DFT results

MgTi [P-6m2, hexagonal] by MACE-MPA-0 (machine-learned potential) => volume per atom 19.5 Å³/atom